Calculated properties

δ-AuSn in P63/mmc by HSE06 => calculated band gap 0.0 eV [measured: band gap = 0 eV (B8_1, a metal, no gap)]
TaSi (tantalum silicide) in #62 by MS-B86bl => calculated band gap 0.0 eV
Au-Cu-Ag-In compound Au8CuAgIn2 in #47, 1/1 superlattice by HSE06 => calculated band gap 0.0 eV
SrSiO3 in Pm-3m by SCAN => calculated band gap 3.6 eV
ordered Mo0.75W0.25TeSe in #6 by r2SCANh => calculated band gap 1.4 eV
ordered Zr0.5Ti0.5PtNiCd in #115, 1/1 superlattice by r2SCAN => calculated band gap 0.0 eV
PdAgAuSe (palladium silver gold selenide) in #12, 2/2 superlattice by SCAN+rVV10 => calculated band gap 0.0 eV
Zn2C (zinc carbide) in #225 by HSE06 => calculated band gap 0.8 eV